Computed values

crystal & symmetry & system & functional & result \\
\hline
monoclinic PtNiSe$_4$ & C2/m & on the lattice of PtNiS4 & HSE06+D3(BJ) & computed E$_{gap}$ 0.00 eV \\
LiZrBi & P4/nmm & - & HSEsol & computed E$_{gap}$ 0.00 eV \\
KLaPo2 & P63/mmc & - & PET-MAD-S 1.6 (machine-learned potential) & K$_0$ 31 GPa \\
trigonal BeZn$_2$S$_2$Se & P3m1 & - & HSE06 & electron effective mass 0.21 m_0 \\
monoclinic Rb$_3$NaAuICl$_2$ & Pm & +2.25% shear strain between [100] and [010] & PET-OMAD-S (machine-learned potential) & elastic strain energy 0.344 meV/atom; shear stress 0.136 GPa \\
hexagonal ordered Si$_{0.5}$Sn$_{0.5}$ & P$\bar{6}$m2 & +0.8% biaxial strain in the (0001) plane & r2SCAN & V/N 27.5 Å³ per atom \\
rhombohedral SrZrN$_2$ & R$\bar{3}$m & +3.6% biaxial strain in the (0001) plane, other dimensions held & HSE06 & computed smallest valence-to-conduction band gap at the same k-point 1.768 eV; elastic strain energy 45.17 meV/atom; mean biaxial stress (tension positive) 13.07 GPa \\
orthorhombic InAl$_2$As$_3$ & Imm2 & -2.4% biaxial strain in the (001) plane & GFN1-xTB (tight binding) & lowest zone-centre optic mode frequency (negative when imaginary) -31.36 cm⁻¹ \\